orthorhombic N3VZr2 [No. 71] (uniaxially strained by -0.5% along [100]) was studied in DFT-PBEsol, where its magnetization M equals 0.19 μ_B/atom.